hybrid DFT (HSE06) predicts that an O vacancy with added H near the interface of amorphous SiO2 on amorphous InGaZnO4 (2.2 Å into the amorphous InGaZnO4 from interface 1) (remark: one site in one model; one charge is only metastable; the glass itself may hold the carrier; the passivant doesn't stay bonded at the defect; includes a wider rearrangement of the stack; its depth differs with its charge; this method missed its lab check) has a transition level above valence band of amorphous InGaZnO4 (+3/+1) of 2.71 eV. TASK gives oxygen-vacancy–nitrogen complex near the interface of an amorphous Al$_2$O$_3$ film on amorphous InGaZnO$_4$ (in the amorphous Al$_2$O$_3$, 0.6 Å away from interface 1) (remark: one site in one model; a metastable level in HSE06; the glass itself may hold the carrier; the same calculation in HSE06 missed its lab check) a transition level above valence band of amorphous InGaZnO4 (0/-1) of 0.86 eV.